{"compound": "Fe/Mg(0001) (single adatom)", "method": "r2SCAN+rVV10", "nearest-neighbour distance to Mg at the preferred adsorption site [Å]": 2.60, "adsorption height at the most stable site, measured from the clean surface's topmost atom [Å]": 1.66, "absolute value of the Hirshfeld-projected spin moment on the adatom, most stable site [Bohr magnetons]": 3.19}